DFT results

Crystal	Symmetry	System	Method	Remark	Result
Na2SbAsSeS3	P1	-	r2SCAN+rVV10	-	crystal density 3.55 g/cm3; decomposition energy ΔE_d (compound minus competing phases) 13 meV atom⁻¹; atomization energy per atom 3.25 eV atom⁻¹
V2TiCrRbO8	Cm	temperature: 300	r2SCAN+U	without scattering by spins	lattice thermal conductivity along the most conductive direction at 300 K (BTE, r2SCAN+U) 14.94 W/m·K; κ_l,avg (300 K, isotopically pure, BTE, r²SCAN+U) 8.23 W/m·K; lattice thermal conductivity along the a axis at 300 K from the Boltzmann transport equation with r2SCAN+U 4.66 W/m·K; b-axis κ_L at 300 K from the phonon BTE with r2SCAN+U 14.94 W/m·K; lattice thermal conductivity along the c axis at 300 K (BTE, r2SCAN+U) 4.90 W/m·K